Simulation summary

When AlHBr2 adsorbed on W(110) is calculated with rev-vdW-DF2 (remark: some starts fell apart, so it may be short-lived), the smallest bond length between Al of the adsorbate and W of the surface is 2.61 angstrom, the smallest bond length between Br of the adsorbate and W of the surface is 2.90 angstrom, the smallest bond length between H of the adsorbate and W of the surface is 1.83 angstrom, the d(Al–Br) in the adsorbate is 2.40 angstrom and the d(Al–H) in the adsorbate is 1.78 angstrom.